DFT results

Within r2SCAN, the (111) facet of PuRh₃ intermetallic [Pm3̄m] (d_slab = 11.4 Å) is found to have a mean distance to the nearest neighbour of 2.742 Å, a distance between the film's outermost nuclei of 9.516 Å and a shortest distance between two atoms of 2.699 Å.
Within HSE06, the (112̄0) facet of KNCO [R3m] (d_slab = 10.4 Å) is found to have a mean distance to the nearest neighbour of 1.580 Å, a distance between the film's outermost nuclei of 8.286 Å and a shortest distance between two atoms of 1.180 Å.
Within r2SCAN, the (001) facet of calcium iridium phosphide (CaIrP) [P2₁3] (d_slab = 12.3 Å) is found to have a mean distance to the nearest neighbour of 2.476 Å, a distance between the film's outermost nuclei of 11.38 Å and a shortest distance between two atoms of 2.206 Å.
The (010) facet of Hg₃Cd₂S₃Se₂ [Imm2] (d_slab = 6.3 Å) was studied in HSE06, where its mean distance to the nearest neighbour equals 2.528 Å, its distance between the film's outermost nuclei equals 4.638 Å and its shortest distance between two atoms equals 2.472 Å.